Calculated properties

We ran r²SCAN on Sc2Hf3Co2 [P-1] and found that its density of states within about 0.4 eV of the Fermi level is 1.042 states/eV per atom. When TaMo4Se10 [P1] is calculated with rev-vdW-DF2, the density of states within about 0.4 eV of the Fermi level is 0.358 states/eV per atom. We ran r²SCAN on C substituting for P in Rh4SiP [R-3m] (1 in 4) and found that its density of states within about 0.4 eV of the Fermi level is 0.485 states/eV per atom. We ran r²SCAN on Ag incorporated on the Ir sublattice in Cr3Ir [Pm-3n] (1 in 8) and found that its density of states within about 0.4 eV of the Fermi level is 1.287 states/eV per atom. We ran HSE06 on Ir incorporated on the Pt sublattice in 1T-platinum diselenide [P-3m1] (1 in 18) and found that its density of states within about 0.4 eV of the Fermi level is 0.087 states/eV per atom. When Au9Ag2Sn [P4/mmm] is calculated with r2SCAN+SOC, the density of states within about 0.4 eV of the Fermi level is 0.336 states/eV per atom. When C substituting for N in ZrNb2N3 [R32] (4.17% C) is calculated with HSE06, the density of states within about 0.4 eV of the Fermi level is 0.267 states/eV per atom. When a neutral Cu-site vacancy in AgCu2 [I4/mmm] (27-atom cell) is calculated with BLYP, the density of states within about 0.4 eV of the Fermi level is 0.268 states/eV per atom. We ran WC on Sn incorporated on the Ta sublattice in TaZnAl2 [P4/mmm] (1 in 8) and found that its density of states within about 0.4 eV of the Fermi level is 0.414 states/eV per atom. When Y4IrSe3 [Cmmm] is calculated with vdW-DF, the density of states within about 0.4 eV of the Fermi level is 0.621 states/eV per atom. We ran GGA-PBEsol on PuCo2 [Fd-3m] (remark: doubtful) and found that its density of states within about 0.4 eV of the Fermi level is 2.264 states/eV per atom, its spin polarisation near the Fermi level is 72.19 % and its largest spin moment on one atom is 4.479 μB. We ran GGA-PBEsol on RuIr3 [P63/mmc] and found that its density of states within about 0.4 eV of the Fermi level is 1.082 states/eV per atom.